bulk Janus 3R-molybdenum sulfide selenide / r2SCAN / temperature derivative of the conduction band minimum energy at room temperature without thermal expansion -0.19 meV/K / fixed-lattice zero-point renormalisation of the conduction band edge -32 meV / CBM renormalization at room temperature without thermal expansion -68 meV
BeSnP2 in #122 / r2SCAN / fixed-lattice dE_VBM/dT at room temperature 0.11 meV/K / ZPR_v at fixed lattice constants 34 meV / VB edge energy shift ΔEv at room temperature excluding lattice expansion 54 meV
alpha-magnesium sulfate / r2SCAN / fixed-lattice dE_VBM/dT at room temperature 0.50 meV/K / ZPR_v at fixed lattice constants 454 meV / VB edge energy shift ΔEv at room temperature excluding lattice expansion 530 meV
ordered Hg0.25Zn0.75Se in #31 / r2SCAN / fixed-lattice dE_VBM/dT at room temperature 0.11 meV/K / ZPR_v at fixed lattice constants 29 meV / VB edge energy shift ΔEv at room temperature excluding lattice expansion 52 meV
yttrium tantalate in #14 / r2SCAN / temperature derivative of the conduction band minimum energy at room temperature without thermal expansion -0.30 meV/K / fixed-lattice zero-point renormalisation of the conduction band edge -280 meV / CBM renormalization at room temperature without thermal expansion -327 meV
1T-zirconium disulfide in #164 / r2SCAN / fixed-lattice dE_VBM/dT at room temperature 0.06 meV/K / ZPR_v at fixed lattice constants 65 meV / VB edge energy shift ΔEv at room temperature excluding lattice expansion 68 meV
Y6WO12 in #148 / r2SCAN / temperature derivative of the conduction band minimum energy at room temperature without thermal expansion -0.40 meV/K / fixed-lattice zero-point renormalisation of the conduction band edge -579 meV / CBM renormalization at room temperature without thermal expansion -656 meV
zinc-blende indium phosphide in #216 / r2SCAN / fixed-lattice dE_VBM/dT at room temperature 0.15 meV/K / ZPR_v at fixed lattice constants 26 meV / VB edge energy shift ΔEv at room temperature excluding lattice expansion 57 meV
strontium thioaluminate in #66 / r2SCAN / temperature derivative of the conduction band minimum energy at room temperature without thermal expansion -0.25 meV/K / fixed-lattice zero-point renormalisation of the conduction band edge -83 meV / CBM renormalization at room temperature without thermal expansion -130 meV
wollastonite-1A (calcium metasilicate) / r2SCAN / temperature derivative of the conduction band minimum energy at room temperature without thermal expansion -0.35 meV/K / fixed-lattice zero-point renormalisation of the conduction band edge -228 meV / CBM renormalization at room temperature without thermal expansion -283 meV
AgCu2PS4 in #31 / r2SCAN / temperature derivative of the conduction band minimum energy at room temperature without thermal expansion -0.30 meV/K / fixed-lattice zero-point renormalisation of the conduction band edge -77 meV / CBM renormalization at room temperature without thermal expansion -128 meV
half-Heusler ScNiSb in #216 / r2SCAN / fixed-lattice dE_VBM/dT at room temperature 0.07 meV/K / ZPR_v at fixed lattice constants 13 meV / VB edge energy shift ΔEv at room temperature excluding lattice expansion 26 meV
pseudowollastonite-type strontium metasilicate / r2SCAN / fixed-lattice dE_VBM/dT at room temperature 0.59 meV/K / ZPR_v at fixed lattice constants 392 meV / VB edge energy shift ΔEv at room temperature excluding lattice expansion 501 meV
ordered Ga0.875Al0.125P in #216 / r2SCAN / fixed-lattice dE_VBM/dT at room temperature 0.13 meV/K / ZPR_v at fixed lattice constants 34 meV / VB edge energy shift ΔEv at room temperature excluding lattice expansion 60 meV
CuPt-type In0.5Ga0.5P / r2SCAN / fixed-lattice dE_VBM/dT at room temperature 0.13 meV/K / ZPR_v at fixed lattice constants 26 meV / VB edge energy shift ΔEv at room temperature excluding lattice expansion 54 meV
Ag2ZnSnTe4 in #82 / r2SCAN / fixed-lattice dE_VBM/dT at room temperature -0.08 meV/K / ZPR_v at fixed lattice constants 4 meV / VB edge energy shift ΔEv at room temperature excluding lattice expansion -19 meV
ordered Ga0.75Al0.25N in #8 / r2SCAN / temperature derivative of the conduction band minimum energy at room temperature without thermal expansion -0.17 meV/K / fixed-lattice zero-point renormalisation of the conduction band edge -104 meV / CBM renormalization at room temperature without thermal expansion -132 meV
MgGaAlTe3Se in #1 / r2SCAN / temperature derivative of the conduction band minimum energy at room temperature without thermal expansion -0.24 meV/K / fixed-lattice zero-point renormalisation of the conduction band edge -38 meV / CBM renormalization at room temperature without thermal expansion -89 meV
chalcopyrite MgSnAs2 / r2SCAN / temperature derivative of the conduction band minimum energy at room temperature without thermal expansion -0.17 meV/K / fixed-lattice zero-point renormalisation of the conduction band edge -18 meV / CBM renormalization at room temperature without thermal expansion -57 meV
cadmium cyanamide in #166 / r2SCAN / temperature derivative of the conduction band minimum energy at room temperature without thermal expansion -0.58 meV/K / fixed-lattice zero-point renormalisation of the conduction band edge -221 meV / CBM renormalization at room temperature without thermal expansion -320 meV
Cu2BeSnS4 in #121 / r2SCAN / temperature derivative of the conduction band minimum energy at room temperature without thermal expansion -0.15 meV/K / fixed-lattice zero-point renormalisation of the conduction band edge -43 meV / CBM renormalization at room temperature without thermal expansion -68 meV
CdSO4 in Cmcm / r2SCAN / temperature derivative of the conduction band minimum energy at room temperature without thermal expansion -0.46 meV/K / fixed-lattice zero-point renormalisation of the conduction band edge -192 meV / CBM renormalization at room temperature without thermal expansion -286 meV
alpha-silicon nitride / r2SCAN / fixed-lattice dE_VBM/dT at room temperature 0.17 meV/K / ZPR_v at fixed lattice constants 289 meV / VB edge energy shift ΔEv at room temperature excluding lattice expansion 313 meV
MgHg2CdSe4 in #121 / r2SCAN / fixed-lattice dE_VBM/dT at room temperature 0.11 meV/K / ZPR_v at fixed lattice constants 31 meV / VB edge energy shift ΔEv at room temperature excluding lattice expansion 51 meV
ScAl7N8 in Cm / r2SCAN / fixed-lattice dE_VBM/dT at room temperature 0.26 meV/K / ZPR_v at fixed lattice constants 243 meV / VB edge energy shift ΔEv at room temperature excluding lattice expansion 282 meV
Sc2GeTe4 in C2/m / r2SCAN / temperature derivative of the conduction band minimum energy at room temperature without thermal expansion -0.04 meV/K / fixed-lattice zero-point renormalisation of the conduction band edge -17 meV / CBM renormalization at room temperature without thermal expansion -21 meV
skutterudite iridium triantimonide / r2SCAN / temperature derivative of the conduction band minimum energy at room temperature without thermal expansion -0.08 meV/K / fixed-lattice zero-point renormalisation of the conduction band edge -11 meV / CBM renormalization at room temperature without thermal expansion -28 meV
IrSb2 in P21/c / r2SCAN / fixed-lattice dE_VBM/dT at room temperature 0.17 meV/K / ZPR_v at fixed lattice constants 24 meV / VB edge energy shift ΔEv at room temperature excluding lattice expansion 60 meV
ordered Hg0.25Cd0.75Se in #215 / r2SCAN / fixed-lattice dE_VBM/dT at room temperature 0.11 meV/K / ZPR_v at fixed lattice constants 26 meV / VB edge energy shift ΔEv at room temperature excluding lattice expansion 47 meV
InSe3 in #1 / r2SCAN / fixed-lattice dE_VBM/dT at room temperature 0.40 meV/K / ZPR_v at fixed lattice constants 44 meV / VB edge energy shift ΔEv at room temperature excluding lattice expansion 144 meV
monoclinic gallium oxide / r2SCAN / temperature derivative of the conduction band minimum energy at room temperature without thermal expansion -0.22 meV/K / fixed-lattice zero-point renormalisation of the conduction band edge -143 meV / CBM renormalization at room temperature without thermal expansion -178 meV
rock-salt BaO in Fm-3m / r2SCAN / fixed-lattice dE_VBM/dT at room temperature 0.25 meV/K / ZPR_v at fixed lattice constants 189 meV / VB edge energy shift ΔEv at room temperature excluding lattice expansion 224 meV